Compound; Space group; Case; Theory; Electron work function [eV]
tetragonal TiFePt₂; I4/mmm, no. 139; (213)-oriented surface; DFT-r2SCAN; 4.2